DFT results

r²SCAN gives Zr$_{5}$TiAl$_{3}$ [P6$_{3}$/mcm] a distance between the nearest zirconium and aluminum atoms of 2.80 Å, a nearest-neighbour spacing d(Ti–Ti) of 2.94 Å and a nearest-neighbour spacing d(Zr–Zr) of 2.94 Å.
HSE06 gives CaCoTeO$_{6}$ [C2] a magnitude of the largest Co magnetic moment within atomic spheres of 0.92 μ_B.
r2SCAN+rVV10 predicts that C$_{5}$H$_{6}$N$_{10}$O [P-1] has a shear modulus μ of 10.2 GPa, a modulus of elasticity of 26.3 GPa, a ν of 0.29, a D$_{calc}$ of 1.84 g/cm³, a hydrostatic bulk modulus of 19.7 GPa and an A^U of 3.6.
r²SCAN gives LaVSe$_{3}$ [Pnma] a distance to the convex hull of 11 meV/atom, a cohesive energy of the solid of 4.90 eV per atom and a D$_{calc}$ of 6.22 g/cm³.
r²SCAN gives SrPd2Ga5 [Immm] an ε′(633 nm) of -13 and an ε$_{2}$ at 633 nm of 24.
r²SCAN predicts that Ag2Al13 [P-1] has a mean atoms-in-molecules (AIM) charge on Ag of -1.04 e and a mean atoms-in-molecules (AIM) charge on Al of 0.16 e.
r²SCAN predicts that MgGaSn$_{2}$ [Cmmm] has an imaginary part of the dielectric constant due to interband transitions at 3 eV of 11 and an imaginary part of the dielectric constant due to interband transitions at 5 eV of 1.9.
r²SCAN predicts that Ba2PdGa3Ge4 [P-4m2] has an imaginary part of the dielectric constant due to interband transitions at 3 eV of 15 and an imaginary part of the dielectric constant due to interband transitions at 5 eV of 7.9.